* InGa₄AsBi₄ (No. 160): PET-OMat-S (machine-learned potential) incompressibility 35 GPa
* Li2MgGa (Fm-3m): DFT-PBEsol incompressibility 35 GPa
* PbPtAl₂Sr (No. 107): DFT-PBEsol incompressibility 72 GPa
* ScAgGa (Imm2): DFT-PBEsol incompressibility 95 GPa
* Mg6In2C (P4/mmm): DFT-PBEsol incompressibility 52 GPa
* CuCs₂Fr₂Br₃ (No. 65): BLYP+SOC incompressibility 7 GPa
* Ni₂W (No. 191): DFT-PBEsol incompressibility 281 GPa
* CaCrO4 (I41/amd): PET-OMAD-S (machine-learned potential) incompressibility 75 GPa; vs observed: bulk modulus 103.7 GPa
* MnSrCs₂Br₆ (No. 225): DFT-PBEsol incompressibility 24 GPa
* Ca2AgGa (P4/mmm): DFT-PBEsol incompressibility 43 GPa
* BeMgCsBr₅ (No. 1): PET-MAD-S 1.6 (machine-learned potential) incompressibility 9 GPa
* Rh₂MgBaN₂ (No. 123): PET-OMAD-S (machine-learned potential) incompressibility 106 GPa